pyrite-type CdS<sub>2</sub> (#205); PBE (remark: without LO-TO splitting); highest Γ-point phonon frequency 477 1/cm
BaTi<sub>2</sub>Sb<sub>2</sub>S (#123); PBE; magnetic moment 0.27 μ_B/atom
CGeSi14 (P-4m2); vdW-DF; theoretical E<sub>gap</sub> 0.36 eV
HfPtS<sub>4</sub> (#10); MACE-MPA-0 (machine-learned potential) (remark: doubtful: it includes the strain energy of another functional's geometry); heat of formation -0.84 eV/atom